Simulation summary

- Ca2BiAsO6 in Cmc2_1, point defect Ti_Bi, substituted fraction x = 1/4: LDA (remark: doubtful: it includes the strain energy of another functional's geometry) substitution energy -3.4 eV
- Tl5Te2Br in I4/mcm, neutral Tl-on-Te antisite, 32-atom cell, from the pure elements: LDA (remark: doubtful: it includes the strain energy of another functional's geometry) formation enthalpy 2.1 eV
- Mg8PSe7 in Immm, close pair: r2SCAN+D3(BJ) (remark: doubtful: it includes the strain energy of another functional's geometry) pair binding energy (negative = bound) -0.796 eV
- ordered Sn0.2Ge0.4Si0.4 in Imm2, point defect Ge_Sn^× (site 2 of 2), periodic cell with 30 atoms: r²SCAN calculated largest spacing between adjacent energy levels near the Fermi level 0.286 eV, calculated E_LUMO − E_HOMO 0.286 eV
- ZrSnS3Se in Cm: HSE12s mean density of states in a window of roughly ±0.4 eV centred on EF 0.042 states/eV per atom
- FeCoAl in P3m1, point defect Fe_Co^× (8-fold site), periodic cell with 36 atoms: r²SCAN (remark: doubtful: a reported test of magnetic order or of stability may not show what is said of it) average nearest-neighbor outward relaxation at the defect site 0.079 Å, maximum change in position of a host atom 0.177 Å
- Sn2Mo2S5Se3 in Cm, P substituting for S (next to 3 Sn), 1 in 15: HSE06+D3(BJ) (remark: doubtful) net spin magnetisation per cell 0.000 μ_B, maximum atom-resolved spin moment 0.012 μ_B
- TiNbSi4 in C2/m, (100) surface, 6.8 Å slab: r²SCAN mean density of states in a window of roughly ±0.2 eV centred on EF 0.489 states/eV per atom
- La6In2NO in Fm-3m: HSEsol mean density of states in a window of roughly ±0.4 eV centred on EF 0.401 states/eV per atom
- Ti6Ru7Al16 in Fm-3m: TM mean density of states in a window of roughly ±0.4 eV centred on EF 0.745 states/eV per atom
- MgYSc4 in P4/mmm, point defect Hf_Y, substituted fraction x = 1/4: PBEsol mean density of states in a window of roughly ±0.4 eV centred on EF 1.506 states/eV per atom
- Zr6MoAg in C2/m: LDA (remark: doubtful: it includes the strain energy of another functional's geometry) ΔHf 0.0 eV/atom
- Pt4Ni3Ga in I4/mmm, (100) surface, 3.8 Å slab: HSE06 (remark: doubtful: it includes the strain energy of another functional's geometry) surface energy 1.9 J/m²
- SrB2C2, (100) film, about 8 Å thick ({110} on the underlying tetragonal axes), with Ga for the outermost B: PBEsol ⟨dNN⟩ 1.803 Å, distance between the outermost atomic planes 7.648 Å, separation between a replacement atom and the closest atom in the rest of the thin film 1.880 Å
- Ni5Si3 in P6_3/mcm, point defect V_Ni^× (5-fold site), in the nickel-rich limit, using a cell of 32 atoms: BEEF-vdW (remark: doubtful: it includes the strain energy of another functional's geometry) formation enthalpy 1.1 eV
- Li2TiN2 in P-3m1, point defect O_i^×, periodic cell with 45 atoms: HSE06 calculated largest spacing between adjacent energy levels near the Fermi level 1.486 eV, calculated E_LUMO − E_HOMO 0.000 eV